r2SCAN predicts that a neutral niobium-site vacancy (next to 3 C and 3 N) in Nb₃TaC₂N₂ (No. 187) (cell size N_atoms = 32) has a mean radial displacement of the defect's first coordination shell (positive outward) of 0.061 Å and a largest atomic shift in the host crystal of 0.098 Å.
r2SCAN gives a neutral sulfur-site vacancy (next to 1 Ag and 3 Cr) in TaCr₃Ag₂S₈ (No. 166) (cell size N_atoms = 28) a mean radial displacement of the defect's first coordination shell (positive outward) of -0.410 Å and a largest atomic shift in the host crystal of 1.705 Å.
HSE06 gives a neutral Se-on-S antisite (site 2 of 2) in Pb8S4Se3Te (P-1) (32-atom cell) a mean radial displacement of the defect's first coordination shell (positive outward) of 0.055 Å and a largest atomic shift in the host crystal of 0.077 Å.
r2SCAN gives a neutral palladium antisite on the niobium site in Pd₉Nb₂Sb (No. 123) (cell size N_atoms = 24) a mean radial displacement of the defect's first coordination shell (positive outward) of 0.025 Å and a largest atomic shift in the host crystal of 0.233 Å.
r2SCAN gives a neutral barium-site vacancy in HfBaS₃ (No. 167) (cell size N_atoms = 30) a mean radial displacement of the defect's first coordination shell (positive outward) of 0.072 Å and a largest atomic shift in the host crystal of 0.105 Å.
r2SCAN predicts that a neutral molybdenum-site vacancy (site 4 of 4) in Mo₁₃Nb₃ (No. 221) (cell size N_atoms = 32) has a mean radial displacement of the defect's first coordination shell (positive outward) of -0.034 Å and a largest atomic shift in the host crystal of 0.085 Å.
r2SCAN predicts that a neutral lanthanum-site vacancy in ZnIr₄La₂Ge₃ (No. 115) (cell size N_atoms = 30) has a mean radial displacement of the defect's first coordination shell (positive outward) of -0.032 Å and a largest atomic shift in the host crystal of 0.136 Å.
r2SCAN gives a neutral aluminum-site vacancy (site 2 of 2) in AlBAs₂ (No. 160) (cell size N_atoms = 72) a mean radial displacement of the defect's first coordination shell (positive outward) of -0.304 Å and a largest atomic shift in the host crystal of 0.341 Å.
r²SCAN+D3(BJ) predicts that a neutral tellurium-site vacancy in SnHfS₂Te₂ (No. 164) (cell size N_atoms = 24) has a mean radial displacement of the defect's first coordination shell (positive outward) of -0.026 Å and a largest atomic shift in the host crystal of 0.056 Å.
r2SCAN gives a neutral Sb vacancy (site 5 of 6) in In7AsSb6 (R3m) (42-atom cell) a mean radial displacement of the defect's first coordination shell (positive outward) of -0.446 Å and a largest atomic shift in the host crystal of 0.598 Å.
r2SCAN gives a neutral sulfur antisite on the gold site in GaCu₂AuS₄ (No. 121) (cell size N_atoms = 32) a mean radial displacement of the defect's first coordination shell (positive outward) of 0.070 Å and a largest atomic shift in the host crystal of 0.260 Å.
r2SCAN predicts that a neutral ruthenium-site vacancy in CuNi₂Ru (No. 187) (cell size N_atoms = 36) has a mean radial displacement of the defect's first coordination shell (positive outward) of -0.040 Å and a largest atomic shift in the host crystal of 0.082 Å.
PBEsol predicts that a neutral silver-site vacancy (11-fold site) in Al₄Cu₃Ag₂Ti (No. 8) (cell size N_atoms = 30) has a mean radial displacement of the defect's first coordination shell (positive outward) of -0.185 Å and a largest atomic shift in the host crystal of 0.827 Å.
r2SCAN predicts that a neutral tellurium-site vacancy (site 1 of 6) in Hg₇SeTe₆ (No. 8) (cell size N_atoms = 42) has a mean radial displacement of the defect's first coordination shell (positive outward) of -0.119 Å and a largest atomic shift in the host crystal of 0.951 Å.
HSE06 gives a neutral vanadium-site vacancy in TaVO₄ (No. 12) (cell size N_atoms = 36) a mean radial displacement of the defect's first coordination shell (positive outward) of 0.162 Å and a largest atomic shift in the host crystal of 0.284 Å.
r2SCAN gives a neutral rhodium-site vacancy in Ga₆RhSr (No. 123) (cell size N_atoms = 32) a mean radial displacement of the defect's first coordination shell (positive outward) of -0.038 Å and a largest atomic shift in the host crystal of 0.044 Å.
r2SCAN predicts that a neutral germanium-site vacancy in WGeAs (No. 12) (cell size N_atoms = 36) has a mean radial displacement of the defect's first coordination shell (positive outward) of -0.006 Å and a largest atomic shift in the host crystal of 0.077 Å.
r2SCAN gives a neutral tantalum-site vacancy (site 3 of 7) in Nb₃Ta₁₃ (No. 38) (cell size N_atoms = 32) a mean radial displacement of the defect's first coordination shell (positive outward) of -0.165 Å and a largest atomic shift in the host crystal of 0.178 Å.
HSE06 predicts that a neutral boron-site vacancy in MgB₂C₂ (No. 58) (cell size N_atoms = 60) has a mean radial displacement of the defect's first coordination shell (positive outward) of 0.137 Å and a largest atomic shift in the host crystal of 1.595 Å.
r2SCAN gives a neutral germanium antisite on the titanium site in Ti₃Hf₃Ge₂Si (No. 157) (cell size N_atoms = 27) a mean radial displacement of the defect's first coordination shell (positive outward) of 0.015 Å and a largest atomic shift in the host crystal of 0.131 Å.
r2SCAN gives a neutral copper antisite on the silver site in Cu₄AgCa (No. 216) (cell size N_atoms = 24) a mean radial displacement of the defect's first coordination shell (positive outward) of -0.022 Å and a largest atomic shift in the host crystal of 0.024 Å.
r2SCAN predicts that a neutral magnesium antisite on the silver site in ZnAgMgSr (No. 160) (cell size N_atoms = 32) has a mean radial displacement of the defect's first coordination shell (positive outward) of 0.052 Å and a largest atomic shift in the host crystal of 0.151 Å.
r2SCAN gives a neutral platinum-site vacancy in Ga₂AuPt (No. 164) (cell size N_atoms = 36) a mean radial displacement of the defect's first coordination shell (positive outward) of -0.079 Å and a largest atomic shift in the host crystal of 0.121 Å.
r2SCAN gives a neutral germanium-site vacancy in FeNa₂GeS₄ (No. 82) (cell size N_atoms = 32) a mean radial displacement of the defect's first coordination shell (positive outward) of 0.104 Å and a largest atomic shift in the host crystal of 0.755 Å.
r2SCAN gives a neutral nitrogen-site vacancy (next to 2 Ti and 4 Zr) in TiZr₃N₄ (No. 65) (cell size N_atoms = 32) a mean radial displacement of the defect's first coordination shell (positive outward) of 0.070 Å and a largest atomic shift in the host crystal of 0.127 Å.
r²SCAN+D3(BJ) gives a neutral tellurium-site vacancy in PtZrSe₂Te₂ (No. 164) (cell size N_atoms = 24) a mean radial displacement of the defect's first coordination shell (positive outward) of 0.089 Å and a largest atomic shift in the host crystal of 0.089 Å.
r2SCAN predicts that a neutral Ga vacancy in Ba3Zn4Ga2 (C2/m) (27-atom cell) has a mean radial displacement of the defect's first coordination shell (positive outward) of 0.396 Å and a largest atomic shift in the host crystal of 0.408 Å.
r2SCAN gives a neutral aluminum antisite on the gold site in Al₆AuLa₂Ge₄ (No. 166) (cell size N_atoms = 52) a mean radial displacement of the defect's first coordination shell (positive outward) of 0.069 Å and a largest atomic shift in the host crystal of 0.090 Å.
r2SCAN predicts that a neutral phosphorus-site vacancy in ZnCaSrPAs (No. 36) (cell size N_atoms = 30) has a mean radial displacement of the defect's first coordination shell (positive outward) of -0.003 Å and a largest atomic shift in the host crystal of 0.252 Å.
r2SCAN gives a neutral gallium-site vacancy in GaCo₂Y₂ (No. 127) (cell size N_atoms = 30) a mean radial displacement of the defect's first coordination shell (positive outward) of 0.327 Å and a largest atomic shift in the host crystal of 0.344 Å.
r2SCAN gives a neutral phosphorus antisite on the gallium site (site 7 of 8) in Ga₈PAs₆Sb (No. 6) (cell size N_atoms = 32) a mean radial displacement of the defect's first coordination shell (positive outward) of 0.005 Å and a largest atomic shift in the host crystal of 0.097 Å.
r2SCAN predicts that a neutral copper antisite on the zinc site (5-fold site) in AlZn₃Cu₄Ca₂ (No. 115) (cell size N_atoms = 30) has a mean radial displacement of the defect's first coordination shell (positive outward) of -0.080 Å and a largest atomic shift in the host crystal of 0.124 Å.